Q: What does r2SCAN give for a Zn atom (bonded to 5 O at 1.92 to 2.46 Å) in amorphous In-Ga-Zn oxide (In:Ga:Zn = 3:2:1) (defect-free, quenched sample 4) (remark: such values missed their lab check; a learned potential made the glass)?
A: The ⁶⁷Zn C_Q is -27.3 MHz and the EFG asymmetry parameter η is 0.78.

Task: estimate the CCSD(T)//ωB97X-D3(BJ) result for the gas-phase oxidative addition RuCl2(CO)2 + CH4 → RuH(CH3)Cl2(CO)2 (remark: the same calculation in ωB97M-V missed its lab check on activation energies; a lower saddle may exist; its basis overbinds saddles with such heavy atoms, so the barrier is probably too low).
Answer: ΔHTS (298 K, singlet, step 1 of 2, vs. separated reactants) 12.9 kJ/mol

Task: estimate the rev-vdW-DF2 result for the band of the Si-O stretch of O bonded to Hf and Si (mixed with the bend of OH bonded to Si; the higher in wavenumber of 2 such; one mode per cell) at the reacting site after the step Hf-O-H* + SiH(NMe2)3 → Hf-O-SiH(NMe2)2* + HNMe2 (earlier: HfCl4 binds at O-H and loses Cl as HCl, then H2O replaces the grafted group's Cl with OH, releasing HCl (three times)) on α-cristobalite SiO2(101) with 4.9 single silanols per nm² (1.6 nm² cell) (remark: such values missed their lab check in r2SCAN+rVV10; the product may have lower forms).
Answer: band position (harmonic approximation) 1037 cm-1

Task: estimate the r2SCAN+rVV10 result for the reaction P-O + HCl → P-Cl + H-O of one molecule with one P-O bond in borophosphosilicate glass (Si28B6P4O75, B:P:Si = 3:2:14) (at one 1.58 Å bond picked for a low product, with the attacked P bonded to 4 O, and the leaving O to 1 P and 1 Si at an angle of 122° to the bond, before the molecule comes) (remark: the glass is a bond-switching model).
Answer: atoms-in-molecules (AIM) charge on the P undergoing attack 3.74 e and Bader charge of the leaving oxygen -1.59 e

Task: estimate the optB88-vdW on rev-vdW-DF2 geometries result for an ordered monolayer of the phosphonic acid C12H27O3P (R-PO(OH)2 → RPO3H* + ½ H2, R = dodecyl) on unmodified platinum (111) (remark: not checked against measurements; a small difference, which magnifies errors; at one density or more, includes a rearrangement of the surface).
Answer: differential reaction energy per molecule from 4.28 to 5.00 molecules/nm² (negative = favorable) -2.7 eV

Q: What does optB88-vdW//rev-vdW-DF2 give for the reaction MoH2Cp2(g) + 13 O2(g) → Mo(s) + 10 CO2(g) + 6 H2O(g) (remark: this method missed its lab check, putting depositions too far uphill)?
A: The electronic energy change of the reaction, ΔE is -55.07 eV, the reaction free energy ΔG(T = 200 °C, pi = 1 bar for each gas) is -55.70 eV, the reaction free energy ΔG(T = 300 °C, pi = 1 bar for each gas) is -55.94 eV and the reaction free energy ΔG(T = 400 °C, pi = 1 bar for each gas) is -56.19 eV.

Q: What does DD-r2SCAN give for a Zn vacancy defect (Vac_Zn) in zinc-blende ZnSe (space group F-43m) (spin-polarized, total moment 1 μB at charge state -1 and 0 μB at charge state -2) (remark: such values missed their lab check)?
A: The energy of the effective phonon mode at charge -1, 1D configuration coordinate for the -1/-2 transition is 11 meV, the relaxation energy in charge state -2, from the equilibrium geometry of charge state -1 is 0.36 eV, the Huang–Rhys factor on the q = -2 potential energy surface, starting from the q = -1 structure is 24, the energy of the effective phonon mode at charge -2, 1D configuration coordinate for the -1/-2 transition is 13 meV and the 0 K emission peak width (FWHM) for capture of a CBM electron by the -1 charge state is 0.19 eV.

Task: estimate the transition-state theory with Eckart tunneling on PBE0-D3(BJ)//ωB97X-D3(BJ) result for the gas-phase reaction of WCl6 with CH3C(O)OH to form W(CH3C(O)O)Cl5 by proton transfer and HCl elimination (remark: the same calculation in ωB97M-V missed its lab check on rates; part of the path wasn't followed, so the barrier may be higher).
Answer: log10(k∞/cm³ molecule⁻¹ s⁻¹) at 100 °C -26.4, log10(k∞/cm³ molecule⁻¹ s⁻¹) at 200 °C -23.9, log10(k∞/cm³ molecule⁻¹ s⁻¹) at 300 °C -22.2 and log10(k∞/cm³ molecule⁻¹ s⁻¹) at 400 °C -21.0

Q: What does RPBE//r2SCAN+rVV10 give for the etch step *NH + HF(g) → F (on 1 W) + *NH-H (HF splitting its H-F bond; once the site has reacted with 1 HF) on bare tetragonal W2N(001), of the β-Mo2N type (1.46 nm² surface cell) (remark: not checked against measurements; its electronic state is in doubt; the surface is metastable, as it has a lower form)?
A: The adsorption energy E_ads prior to reaction, with negative values for exothermic adsorption is -0.33 eV and the reaction energy ΔEr from the isolated reactants to the product is -1.65 eV.

Task: estimate the ωB97X-D3(BJ) result for the metathesis reaction BCl2CH3 + Al(CH3)3 → BCl(CH3)2 + Al(CH3)2Cl in the gas phase.
Answer: activation entropy ΔS‡ at 298 K and 1 bar for the singlet pathway from isolated reactants -186.7 J/(mol K) and ZPE(TS) − ΣZPE(isolated reactants) for the singlet path 7.4 kJ/mol

Task: estimate the r2SCAN+rVV10 result for a surface O atom (bonded to In, and to Ta of the adsorbate; 1.0 Å above the adsorbate-free surface's top heavy atom) beside reacted TaCl5 (split into Cl4Ta (on In and O) and Cl (on In)) on pristine bixbyite-type In2O3(111) (adsorbed at an areal density of 0.56/nm²) (remark: other products may be lower).
Answer: bonded O–In distance 2.36 Å and O(surface)-Ta(adsorbate) bond distance 1.77 Å

Task: estimate the r2SCAN ΔSCF on r2SCAN+rVV10 geometries result for a surface Al atom (bonded to 7 Al, and to F of the adsorbate; 0.3 Å above the adsorbate-free surface's top heavy atom) beside intact adsorbed WF6 on Al(111) (clean surface) (adsorbed at an areal density of 0.91/nm²) (remark: its lab check passed, but had no case like this; partly dissociated, with a bond stretched by over 18%; at best metastable, as a reacted form is lower).
Answer: Al 2p3/2 core-level binding energy (CLBE, Fermi-level reference, aligned to one measured peak) 73.23 eV, XPS chemical shift of Al 2p3/2 from the substrate component 0.58 eV, initial-state contribution to the substrate-referenced aluminum 2p3/2 binding-energy shift 0.46 eV and final-state (screening) contribution to the Al 2p3/2 binding energy shift from the substrate line 0.12 eV

Task: estimate the r2SCAN result for Mn migration by the vacancy mechanism in Nb2N (space group P-31m) (on Nb's site, paired with a vacancy of Nb).
Answer: net Bader charge of the Mn atom in the transition state 0.44 e, transition-state manganese magnetic moment 2.81 μB, saddle-point relaxation volume -5.9 Å^3, d_min(Mn-N) at the TS 2.04 Å and d_min(Mn-Nb) at the TS 2.55 Å

Q: What does RPBE on r2SCAN geometries give for Ag diffusion by exchange with a vacancy in RuSi (space group Pm-3m) (replacing silicon, with a silicon-site vacancy as its partner) (remark: not checked against measurements; activation energies built on it missed their lab check)?
A: The migration barrier in all three dimensions is 2.11 eV and the highest saddle-point energy for solute jumps, relative to the most stable solute–vacancy pair is 2.11 eV.

Task: estimate the r2SCAN+rVV10 on rescaled rev-vdW-DF2 geometries result for Ir in place of one Ni atom 4.0 Å below the ferromagnetic Ni(111) surface (remark: the same calculation in rev-vdW-DF2 missed its lab check on pure metals).
Answer: formation energy of substitutional Ir on the Ni site, referenced to solid Ir and ferromagnetic solid Ni 0.07 eV

Q: What does ωB97M-V//ωB97X-D3(BJ) give for the product complex of the gas-phase ligand exchange Cu(P(CH3)3)(acac) + AlCl3 → Cu(P(CH3)3)Cl + Al(acac)Cl2 (singlet; acac: acetylacetonate) (remark: not checked against measurements)?
A: The H − H(separated reactants) at 298 K is -235.9 kJ/mol.

Task: estimate the HSE06 result for Ga on Si's site next to Se on Si's site in diamond cubic Si (space group Fd-3m) (charge 0, spin 1/2, about C3v symmetry, nucleus: Si with 4 Si at 2.35 to 2.36 Å, 3.72 Å from the atom with the most spin, mean of 6 alike) (remark: probably depends on the cell's size).
Answer: Voronoi spin population of the atom 0.013 electrons, PAW-sphere s spin population of the atom 0.002 electrons, site-projected net spin of p character (PAW sphere) 0.001 electrons and Nd↑ − Nd↓ in the atom's PAW sphere 0.001 electrons

Task: estimate the rev-vdW-DF2 result for the HI adsorbate on a tetragonal MoSi2(112) slab with Si termination and a pre-existing I adlayer of 6.5 atoms nm⁻² (surface cell area 1.24 nm²) (remark: the surface itself rearranges; the layer has a lower arrangement that the search missed).
Answer: intramolecular I–H bond length of the adsorbed species 1.65 Å

Task: estimate the HSE06 on r2SCAN geometries result for an In atom (neighbours O at 2.10, 2.15, 2.16, 2.19 and 2.20 Å; nearest metal Zn at 2.99 Å; 2.3 Å from the defect) at an O vacancy with one H 3.5 Å away (charge 0; as H on metal; the missing O was bonded to 3 In; the metals nearest to the vacant site are In at 2.0 Å, In at 2.3 Å, In at 2.5 Å, In at 2.8 Å and Zn at 3.4 Å) in a-InGaZnO (In:Ga:Zn = 5:1:6) (remark: a learned potential made the glass; it may ionize in a larger cell; this form is never the stable one in HSE06).
Answer: integrated s spin density within the atom's PAW sphere 0.004 electrons, spin-up minus spin-down p occupancy of the atom's PAW sphere 0.004 electrons and atomic d spin population ρd within the PAW radius 0.004 electrons

Q: What does HSE06 give for In on Hf's site next to interstitial Cu in monoclinic HfO2 (space group P21/c) (charge -1, spin 1/2, about C1 symmetry, nucleus: O with 1 Cu at 1.97 Å, 2 Hf at 2.07 to 2.12 Å and 1 In at 2.20 Å, 1.97 Å from the atom with the most spin) (remark: this charge is never the stable one)?
A: The site-projected net spin of p character (PAW sphere) is 0.060 electrons.

Task: estimate the harmonic transition-state theory on r2SCAN+rVV10//rev-vdW-DF2 result for the reaction Ti(N(CH3)2)2Cl2* + H* → Ti(N(CH3)2)2Cl* + HCl* on Si-terminated C54-TiSi2(111) precovered with 13.9 H per nm² (surface cell area 1.36 nm²) (remark: the same calculation in rev-vdW-DF2 missed its lab check on clean surfaces' barriers; the surface itself rearranges; the barrier may be too high, as the path starts above the reactants' lowest state; the layer rearranges into a higher form than its reference, and a lower one may exist; may include a further rebuilding of the surface; may be too fast, as any rise to the separated fragments isn't counted).
Answer: log10 of the forward rate constant in site⁻¹ s⁻¹ at 200 °C and unit coverages -11.5, log10 of the forward rate constant in site⁻¹ s⁻¹ at 300 °C and unit coverages -7.2 and log10 of the forward rate constant in site⁻¹ s⁻¹ at 400 °C and unit coverages -4.1

Task: estimate the r2SCAN+rVV10 result for a bilayer of BiTeBr (Te-Bi-Br from the bottom) in AbC AcB stacking (anion positions in capital letters, lowest atomic plane first) (remark: not checked against measurements).
Answer: electrostatic potential of the top vacuum region relative to the bottom one -1583.3 mV and bottom-to-top interlayer electron transfer Δn -0.71 ×10¹² cm⁻²

Task: estimate the r2SCAN molecular dynamics result for the recoil ejection of Cl from the surface of GaN(0001), with three Cl for every four top Ga atoms (kick along the outward normal to the Cl atom, which has 1 Cl-Ga bond to the surface and is outermost, 1.05 nm² cell at 0 K, one trajectory after a recoil of 4.642 eV).
Answer: spin moment inside the atomic spheres of the chlorine at 10.46 fs 0.00 μB, spin moment inside the atomic spheres of the chlorine at 23.32 fs 0.00 μB, spin moment inside the atomic spheres of the chlorine at 38.99 fs 0.00 μB, spin moment inside the atomic spheres of the chlorine at 55.83 fs 0.00 μB and spin moment inside the atomic spheres of the chlorine at 75.48 fs 0.39 μB

Task: estimate the HSE06 result for an O vacancy near the interface of HfO2/SiO2 on Si(001) (model 2) (0.6 Å into the amorphous SiO2 from interface 3, the second interface of SiO2 with HfO2, at a site bonded to 1 Hf + 1 Si, Fermi level at the VBM of Si, against O2 molecules) (remark: one site in one model; not checked against measurements).
Answer: formation energy, charge state +1 5.78 eV and formation energy, charge state 0 5.74 eV